- Pt2HfS3Se3 [Cm, #8], 2D form, 3-layer: r2SCAN+D3(BJ) (remark: doubtful) electron affinity χ 5.29 eV
- Cu3AsSe4 [Pmm2]: DFT (r2SCAN) V/N 21.6 Å³ per atom
- Ta10Nb, (001) film, about 7 Å thick ({510} on the underlying cubic axes), with Ti for the outermost Ta: DFT (PBEsol) WF 3.58 eV
- ZrICl [C2/m], sheet, 2 layers: DFT (LDA) electron affinity χ 3.53 eV